First-principles data

We ran PBEsol on ScIrGa (P$\bar{6}$m2, hexagonal) and found that its θ$_{D}$ from elastic constants is 277.4 K.
When In$_{3}$Ga$_{2}$AlP$_{6}$ (Pmm2, orthorhombic) is calculated with PET-OMat-S (machine-learned potential), the θ$_{D}$ from elastic constants is 352.7 K.
We ran PBEsol on Zn3STe2 (P3m1) and found that its θ$_{D}$ from elastic constants is 249.7 K.
When Rb$_{2}$KAt$_{3}$ (P$\bar{3}$m1, trigonal) is calculated with PBEsol, the θ$_{D}$ from elastic constants is 91.86 K.
We ran PBEsol on Cd2Be2SSe3 (P3m1) and found that its θ$_{D}$ from elastic constants is 258.6 K.
We ran PBEsol on Cs$_{2}$Sr$_{2}$SbAs (P4mm, tetragonal) and found that its θ$_{D}$ from elastic constants is 131.1 K.
We ran PET-OMat-S (machine-learned potential) on TaPt (R$\bar{3}$m, rhombohedral) and found that its θ$_{D}$ from elastic constants is 246.3 K.
When ScAuZnAl (F$\bar{4}$3m, cubic) is calculated with PBEsol, the θ$_{D}$ from elastic constants is 269.8 K.
When MgGa2Ge (P4/mmm) is calculated with r²SCAN (remark: doubtful: it relaxed to a cell whose proportions differ from the given one's by over 8%), the θ$_{D}$ from elastic constants is 194.0 K.
We ran Stillinger-Weber (force field) on monoclinic ordered HgS0.2Se0.2Te0.6 (Cm, no. 8) and found that its θ$_{D}$ from elastic constants is 152.2 K.
We ran PBEsol on KRbNa$_{2}$S$_{2}$ (P4mm, tetragonal) and found that its θ$_{D}$ from elastic constants is 255.2 K.
We ran PBEsol on Ti$_{2}$ZrMoC$_{4}$ (Pmmm, orthorhombic) and found that its θ$_{D}$ from elastic constants is 823.1 K.
When K$_{2}$PbSSe (P2$_{1}$/m, monoclinic) is calculated with PBEsol, the θ$_{D}$ from elastic constants is 136.9 K.
When W$_{3}$Ir$_{5}$ (Amm2, orthorhombic) is calculated with HSE06, the θ$_{D}$ from elastic constants is 444.8 K.
We ran PET-OMat-S (machine-learned potential) on In$_{2}$BAlSb$_{2}$P$_{2}$ (P1, triclinic) and found that its θ$_{D}$ from elastic constants is 309.9 K.
When MnCo2Ni2 (C2/m) is calculated with MACE-MPA-0 (machine-learned potential), the θ$_{D}$ from elastic constants is 488.9 K.
When PtRh$_{2}$Al$_{4}$ (Cmmm, orthorhombic) is calculated with PBEsol, the θ$_{D}$ from elastic constants is 443.4 K.
When MoNi$_{5}$ (Cmmm, orthorhombic) is calculated with PBEsol, the θ$_{D}$ from elastic constants is 495.2 K.
When In3Ga2P2Sb3 (C2) is calculated with PBEsol, the θ$_{D}$ from elastic constants is 254.0 K.
We ran PBEsol on Ti3Se (Cmcm) and found that its θ$_{D}$ from elastic constants is 439.7 K.
When InGaSSe (Pmn2$_{1}$, orthorhombic) is calculated with PBEsol, the θ$_{D}$ from elastic constants is 239.6 K.
We ran N12 on RbCaH$_{2}$F (P4/mmm, tetragonal) and found that its θ$_{D}$ from elastic constants is 366.4 K.
Measurements on InSe (hexagonal) find a Debye temperature of 190 K. We ran PET-OMAD-S (machine-learned potential) on InSe (indium(II) selenide) (Pnnm, orthorhombic) and found that its θ$_{D}$ from elastic constants is 187.7 K.
We ran PET-MAD-S 1.6 (machine-learned potential) on Y$_{4}$Te$_{5}$Se$_{3}$ (Fmm2, orthorhombic) and found that its θ$_{D}$ from elastic constants is 210.9 K.